Calculated properties

compound	space group	case	functional	N(E) within ~0.2 eV of E_F [states/eV per atom]
Ti2PSb	P63/mmc	-	MS2	0.338
NbSnS2Se2	P-3m1	+1% biaxial strain in the (0001) plane	HSE06+D3(BJ)	0.291